First-principles data

Q: What does SevenNet-l3i5 (machine-learned potential) give for MgY2GeO6 (R-3, No. 148)?
A: The formation energy is -2.8 eV/atom.

Q: What does BEEF-vdW give for GeBi4STe6 (P-3m1)?
A: The formation energy is -0.2 eV/atom.

Q: What does SevenNet-l3i5 (machine-learned potential) give for Ga2Al2N3P (P3m1, No. 156)?
A: The formation energy is -0.7 eV/atom.

Q: What does PET-OMAD-S (machine-learned potential) give for La2Ga3C (Imm2)?
A: The formation energy is -0.3 eV/atom.

Q: What does AM05 give for Mn7Ir (I4/mmm, No. 139) (remark: doubtful: it includes the strain energy of another functional's geometry)?
A: The formation energy is 0.5 eV/atom.

Q: What does vdW-DF-C09 give for MgLaPtAu (R3m, No. 160) (remark: doubtful: it includes the strain energy of another functional's geometry)?
A: The formation energy is -0.8 eV/atom.

Q: What does LAK give for Ta2GaC (R3m, No. 160) (remark: doubtful: it includes the strain energy of another functional's geometry)?
A: The formation energy is -0.6 eV/atom.

Task: estimate the vdW-DF3-opt2 result for V3S2 (I4/mmm) (remark: doubtful: it includes the strain energy of another functional's geometry).
Answer: formation energy -0.8 eV/atom

Q: What does HSE give for Sc3LiAl2 (P4/mmm, No. 123)?
A: The formation energy is -0.3 eV/atom.

Q: What does PET-MAD-S 1.6 (machine-learned potential) give for CsK2P (Fm-3m, No. 225)?
A: The formation energy is -0.3 eV/atom.

Task: estimate the GGA-PBEsol result for La3YAl8 (P3m1).
Answer: formation energy -0.5 eV/atom

Task: estimate the GGA-PBEsol result for NbW (Fd-3m, No. 227).
Answer: formation energy -0.1 eV/atom